First-principles data

Within HSE06@PBE, Sb2AlGaN4 (Pm) is found to have a calculated bandgap of 1.05 eV.